compound & symmetry & system & theory & result \\
\hline
Ca$_5$Ag$_2$Al & No. 69 & neutral Ag$_{Al}$, 32 atoms/cell & AM05 & N(E) within ~0.4 eV of E$_F$ 0.695 states/eV per atom \\
A-La$_2$O$_3$ & - & - & PBEsol & VRH shear modulus G 43.67 GPa; E$_{VRH}$ 117.2 GPa; elastic stiffness c11 215.9 GPa; elastic stiffness c12 130.7 GPa; elastic stiffness c13 86.39 GPa; elastic stiffness c33 133.3 GPa \\
Pd$_2$CdIn$_5$ & No. 38 & - & AM05 & N(E) within ~0.4 eV of E$_F$ 0.357 states/eV per atom \\
Sr2RhGa & R3m & Sn substituting for Ga, 1 in 7 & PBEsol & N(E) within ~0.4 eV of E$_F$ 0.791 states/eV per atom \\
Cu5As2O10 & P-1 & - & HSE06 & calculated largest spacing between adjacent energy levels near the Fermi level 3.053 eV; calculated energy of the lowest unoccupied state relative to the highest occupied state 3.053 eV; largest on-site spin moment 0.772 Bohr magnetons \\
Cr$_3$Fe(0001) surface & No. 166 & film 4.0 angstroms in thickness & PBEsol & total magnetic moment per atom 0.5 μB/atom \\
TiPtNiZn & No. 119 & - & vdW-DF3-opt1 & N(E) within ~0.4 eV of E$_F$ 0.689 states/eV per atom \\
CaGa$_3$Al & No. 107 & Cd$_{Al}$, 1/9 substitution & PET-OMAD-S (machine-learned potential) & substitution energy 0.1 eV \\
ordered Sr$_{0.75}$Ca$_{0.25}$O & No. 221 & - & SevenNet-0 (machine-learned potential) & VRH shear modulus G 54.09 GPa; E$_{VRH}$ 134.5 GPa; elastic stiffness c11 161.4 GPa; elastic stiffness c12 50.50 GPa; elastic stiffness c44 53.20 GPa; VRH Poisson's ratio 0.244 \\
HfZrCS & No. 164 & Te$_{S}$, 1/8 substitution & r²SCAN+SOC & N(E) within ~0.4 eV of E$_F$ 0.212 states/eV per atom \\
BaNi$_2$SnSb(100) surface & No. 129 & film 4.5 angstroms in thickness & r2SCAN & mean nearest-neighbour (NN) spacing 2.600 Å; extent of the slab's atomic coordinates along the surface normal 2.689 Å; minimum nearest-neighbour distance 2.484 Å \\
V$_4$ZnGeC$_2$ & No. 187 & - & r²SCAN+rVV10 & enthalpy of formation -0.5 eV per atom \\